First-principles data

According to ωB97M-V//ωB97X-D3(BJ), the gas-phase dissociation Hthd⁺ → (CH3)3CC(OH)CHCO + tBu⁺ (parent molecule: 2,2,6,6-tetramethyl-3,5-heptanedione (enol)) (remark: not checked against measurements) has a dissociation energy at 0 K of 1.88 eV.
At the ωB97M-V//ωB97X-D3(BJ) level, the gas-phase fragmentation [Ru(C₄H₆)(CO)]⁺ → [Ru(C₄H₆)]⁺ + CO (ligand: butadiene) (remark: not checked against measurements) shows a dissociation energy at 0 K of 1.47 eV.
According to ωB97M-V//ωB97X-D3(BJ), the gas-phase dissociation PdCp(OH)⁺ → Pd(OH)⁺ + Cp (remark: not checked against measurements) has a dissociation energy at 0 K of 3.56 eV.
At the ωB97M-V//ωB97X-D3(BJ) level, the gas-phase dissociation InH(OMe)2⁺ (rearranged) → InH(OMe)⁺ + OCH3 (remark: not checked against measurements) shows a dissociation energy at 0 K of 1.82 eV.
At the ωB97M-V//ωB97X-D3(BJ) level, the HOPO₂OH + H⁺ dissociation channel of isolated H₃PO₄⁺ (parent molecule: phosphoric acid) (remark: not checked against measurements) shows a dissociation energy at 0 K of 7.82 eV.
At the ωB97M-V//ωB97X-D3(BJ) level, the gas-phase dissociation HfCp2(NH2)2⁺ → HfCp2(NH2)⁺ + NH2 (remark: not checked against measurements) shows a dissociation energy at 0 K of 1.76 eV.
At the ωB97M-V//ωB97X-D3(BJ) level, the gas-phase dissociation VCp⁺ → V + Cp⁺ (remark: not checked against measurements; unsure, as CCSD(T) disagrees; a ground state's spin is unsure) shows a dissociation energy at 0 K of 6.19 eV.
According to ωB97M-V//ωB97X-D3(BJ), the IrO(OH)₂ + O⁺ dissociation channel of isolated IrO₂(OH)₂⁺ (remark: not checked against measurements; unsure, as CCSD(T) disagrees) has a dissociation energy at 0 K of 7.17 eV.
According to ωB97M-V//ωB97X-D3(BJ), the gas-phase dissociation BMeEt⁻ → BEt + CH3⁻ (remark: not checked against measurements) has a dissociation energy at 0 K of 3.29 eV.
According to ωB97M-V//ωB97X-D3(BJ), SnFBr₃⁻(g) → SnBr₃⁻(g) + F(g) (remark: not checked against measurements) has a dissociation energy at 0 K of 3.14 eV.
According to ωB97M-V//ωB97X-D3(BJ), the gas-phase dissociation InMe2(iBu)⁻ → InMe2⁻ + iBu (remark: not checked against measurements) has a dissociation energy at 0 K of 1.65 eV.
According to ωB97M-V//ωB97X-D3(BJ), the gas-phase dissociation TaO(OMe)3⁺ → TaO(OMe)2 + OCH3⁺ (rearranged) (remark: not checked against measurements) has a dissociation energy at 0 K of 2.79 eV.
According to ωB97M-V//ωB97X-D3(BJ), SiF₂(NiPr₂)⁻(g) → SiF(NiPr₂)⁻(g) + F(g) (remark: not checked against measurements) has a dissociation energy at 0 K of 6.54 eV.
According to ωB97M-V//ωB97X-D3(BJ), the dissociation of rearranged CoCl₂Br⁺ into CoCl₂⁺ and Br in the gas phase (remark: not checked against measurements) has a dissociation energy at 0 K of 1.74 eV.
According to ωB97M-V//ωB97X-D3(BJ), the gas-phase dissociation GeH3(OMe)⁺ → GeH3⁺ + OCH3 (remark: not checked against measurements) has a dissociation energy at 0 K of 2.00 eV.
At the ωB97M-V//ωB97X-D3(BJ) level, the gas-phase dissociation Al(CH2Ph)Cl2⁺ → AlCl2 + CH2Ph⁺ (remark: not checked against measurements) shows a dissociation energy at 0 K of 2.02 eV.
At the ωB97M-V//ωB97X-D3(BJ) level, the gas-phase dissociation 4-MeOC6H4NH2⁻ (in loosely held pieces) → C6H6NO (SMILES Nc1ccc([O])cc1) + CH3⁻ (parent molecule: 4-methoxyaniline) (remark: not checked against measurements; the ion is at best metastable) shows a dissociation energy at 0 K of 1.76 eV.
According to ωB97M-V//ωB97X-D3(BJ), the gas-phase dissociation SnEt2Cl2⁺ → SnEt2Cl⁺ + Cl (remark: not checked against measurements) has a dissociation energy at 0 K of 1.74 eV.
According to ωB97M-V//ωB97X-D3(BJ), the reaction Se(SH)₂⁺(g) → Se(SH)(g) + SH⁺(g) (remark: not checked against measurements) has a dissociation energy at 0 K of 3.94 eV.
According to ωB97M-V//ωB97X-D3(BJ), the gas-phase dissociation RuMe(CO)⁺ → Ru(CO)⁺ + CH3 (remark: not checked against measurements) has a dissociation energy at 0 K of 2.28 eV.
According to ωB97M-V//ωB97X-D3(BJ), the gas-phase dissociation SnOCl⁺ (rearranged) → SnO⁺ + Cl (remark: not checked against measurements) has a dissociation energy at 0 K of 2.80 eV.
At the ωB97M-V//ωB97X-D3(BJ) level, loss of neutral PH₃ from gas-phase Ga(PH₃)⁺ to give Ga⁺ (remark: not checked against measurements) shows a dissociation energy at 0 K of 0.76 eV.
According to ωB97M-V//ωB97X-D3(BJ), the gas-phase dissociation n-C5H12⁺ → CH3CH2CHCH2CH3⁺ + H (parent molecule: pentane) (remark: not checked against measurements) has a dissociation energy at 0 K of 1.15 eV.
At the ωB97M-V//ωB97X-D3(BJ) level, PbOF₂⁺ → PbF₂⁺ + O (gas phase) (remark: not checked against measurements) shows a dissociation energy at 0 K of 1.00 eV.
At the ωB97M-V//ωB97X-D3(BJ) level, the WO + I⁺ dissociation channel of isolated WOI⁺ (remark: not checked against measurements; includes a large, rough spin-orbit shift; a ground state's spin is unsure) shows a dissociation energy at 0 K of 5.01 eV.
At the ωB97M-V//ωB97X-D3(BJ) level, the TaI₃ + I⁺ dissociation channel of isolated TaI₄⁺ (remark: not checked against measurements; includes a large, rough spin-orbit shift; a ground state's spin is unsure) shows a dissociation energy at 0 K of 6.40 eV.
At the ωB97M-V//ωB97X-D3(BJ) level, ZrCl₃(NCO)⁺ → ZrCl₂(NCO)⁺ + Cl (gas phase) (remark: not checked against measurements) shows a dissociation energy at 0 K of 1.61 eV.
At the ωB97M-V//ωB97X-D3(BJ) level, the gas-phase dissociation ZnCl(NEt2)⁻ → Zn(NEt2) + Cl⁻ (remark: not checked against measurements) shows a dissociation energy at 0 K of 1.52 eV.
At the ωB97M-V//ωB97X-D3(BJ) level, ZnHCl⁺ → ZnCl⁺ + H (gas phase) (remark: not checked against measurements) shows a dissociation energy at 0 K of 0.99 eV.
According to ωB97M-V//ωB97X-D3(BJ), the gas-phase dissociation InMe(acac)⁻ → In(acac) + CH3⁻ (acac: acetylacetonato) (remark: not checked against measurements) has a dissociation energy at 0 K of 2.25 eV.
According to ωB97M-V//ωB97X-D3(BJ), the gas-phase dissociation TiCl(OH)3⁻ → TiCl(OH)2⁻ + OH (remark: not checked against measurements; unsure, as CCSD(T) disagrees; a ground state's spin is unsure) has a dissociation energy at 0 K of 4.89 eV.
According to ωB97M-V//ωB97X-D3(BJ), the gas-phase reaction GaClI₂⁻ → GaI₂ + Cl⁻ (remark: not checked against measurements) has a dissociation energy at 0 K of 2.48 eV.